compound; space group; case; functional; result; experiment
tetragonal AuBiIn2Se2; I-4m2; -; DFT (PBEsol); DOS near EF (about ±0.2 eV) 0.172 states/eV per atom; -
tetragonal BaCa2NP; P4/mmm; -; OFR2; volume per atom 24 Å³/atom; -
monoclinic ordered Ga0.125Al0.875P0.25As0.75; Pm; -2% biaxial strain in the (100) plane; GFN1-xTB (tight binding); "E_strained − E_unstrained 5.891 meV/atom; avg. in-plane stress (+ = tension) -2.211 GPa"; -
rhombohedral O3Sc2; R-3c; -; AM05; computed direct band gap 4.315 eV; O3Sc2 (Ia-3): band gap = 5.9 eV (single crystal)
monoclinic As3F3In2Sc2; C2; -; DFT (PBEsol); median of the energy distribution of optical transitions 2.171 eV; -
trigonal Pt2SSe5V; P3m1; on the lattice of TaPt2SSe5; r2SCAN+rVV10; net magnetic moment μ 0.1 μ_B/atom; -
tetragonal Ba2F6FePb; P4/mmm; -; DFT (PBEsol); "D_calc 5.700 g/cc; mean nearest-neighbour distance 2.338 Å; a-axis length 4.634 Å; cell length c 8.840 Å; mean first-shell distance ⟨R⟩ for the F site 2.243 Å"; -
monoclinic ordered Cs0.5Rb0.5NaCdO2; C2; -1.2% biaxial strain in the (001) plane; DFT (r2SCAN); "hole conductivity effective mass (directional harmonic mean) 1.512 m₀; E_strained − E_unstrained 1.362 meV/atom; avg. in-plane stress (+ = tension) -0.943 GPa"; -